When AgNb (P6$_{3}$/mmc, no. 194) is calculated with MACE-MPA-0 (machine-learned potential), the ΔH$_{f}$ is 1.12 eV atom⁻¹.